First-principles data

Formula	Symmetry	System	Method	Volume [Å³ per atom]
WCr10	C2/m	-0.5% (010) biaxial strain	HSE06	11.5